First-principles data

With HSE06, we obtain for a pair made of lithium at an interstitial site and a platinum substitutional in silicon (Si) (charge -1, spin 1, about Cs symmetry, nucleus: Si with 1 Pt at 2.33 Å, 3 Si at 2.34 to 2.35 Å and 1 Li at 2.63 Å, 2.33 Å from the atom with the most spin) (remark: the ground state is unsure; sensitive to the k-mesh; rough, as it's sensitive to the k-mesh; the isotropic part lacks core polarization) a smallest-magnitude principal value of the ²⁹Si hyperfine tensor of -1.46 MHz, a ²⁹Si principal hyperfine coupling constant (intermediate in magnitude) of -2.09 MHz and a ²⁹Si HF tensor principal value A_ii (largest in magnitude) of -18.2 MHz.
Calculations on molybdenum at an interstitial site in 4H-silicon carbide (P63mc, hexagonal) (4H polytype, charge +3, spin 3/2, about C3v symmetry, nucleus: Si with 4 C at 1.84 to 1.99 Å and 1 Mo at 2.55 Å, 2.55 Å from the atom with the most spin, mean of 3 alike) with HSE06 (remark: the ground state is unsure; the isotropic part lacks core polarization) yield a smallest-magnitude principal value of the ²⁹Si hyperfine tensor of 5.00 MHz, a ²⁹Si principal hyperfine coupling constant (intermediate in magnitude) of 5.08 MHz and a ²⁹Si HF tensor principal value A_ii (largest in magnitude) of 5.22 MHz.